Computed values

PET-MAD-S 1.6 (machine-learned potential) predicts that GaAgCa2 in Amm2 has an E_f of -0.40 eV per atom.

DFT-PBE predicts that CuPt-ordered AlGaAs2 in R3m (under an applied pressure of 0.5 GPa) has a lowest optical-branch frequency at the BZ center (negative for an imaginary mode) of 66.64 cm⁻¹.